Computed values

Ba8RhZn2 [#12] was studied in r2SCAN+rVV10, where its Ba 5p orbital occupancy per atom equals 6.0, its band center ε_5p − EF of occupied Ba states equals -14.43 eV, its Rh 4d orbital occupancy per atom equals 9.1, its band center ε_4d − EF of occupied Rh states equals -2.11 eV, its Zn 3d orbital occupancy per atom equals 10 and its band center ε_3d − EF of occupied Zn states equals -7.36 eV. Within r2SCAN+rVV10, Y4InS2 [Cmcm] is found to have an intensity reflection coefficient at 450 nm of 39 %, an intensity reflection coefficient at 550 nm of 46 %, an intensity reflection coefficient at 633 nm of 44 % and an intensity reflection coefficient at 650 nm of 44 %. Ba3SrGa2 [Pmc21] was studied in r2SCAN, where its V/N equals 39.5 A^3/atom. Within r2SCAN+rVV10, Sc4HfSb5 [#71] is found to have an absorptive part of the interband relative permittivity at 0.5 eV of 18, an absorptive part of the interband relative permittivity at 0.75 eV of 11, an absorptive part of the interband relative permittivity at 1 eV of 11, an absorptive part of the interband relative permittivity at 1.25 eV of 11, an absorptive part of the interband relative permittivity at 1.5 eV of 12 and an absorptive part of the interband relative permittivity at 2 eV of 15. ZrMn3Rh4 [Im-3m] was studied in r2SCAN, where its on-site magnetic moment m_Zr equals -0.22 Bohr magnetons, its on-site magnetic moment m_Mn equals 3.96 Bohr magnetons and its on-site magnetic moment m_Rh equals 0.55 Bohr magnetons. RbLi2SnF8 [P-1] was studied in r2SCAN shifted to the HSE06 gap, where its direct absorption edge (α = 1 μm⁻¹) equals 4.46 eV, its computed excess of the optical onset over the energy gap equals 0.09 eV, its direct absorption edge (α = 10 μm⁻¹) equals 5.37 eV, its direct absorption coefficient at 589 nm equals 0.00 per μm and its photovoltaic efficiency limit of a 0.5 μm film from direct optical transitions equals 0.0 %. Within r2SCAN+rVV10, Tl3Tb2YS6 [#12] (remark: 4f levels left out) is found to have an energy above the convex hull of 0.0 meV per atom, a calculated density of 6.49 g/cm³ and a heat of formation with spin-orbit effects included of -1.701 eV per atom. CaAu2F12 [#115] was studied in r2SCAN+rVV10, where its first-neighbor distance r(Au–F) equals 1.89 Å and its first-neighbor distance r(Ca–F) equals 2.48 Å.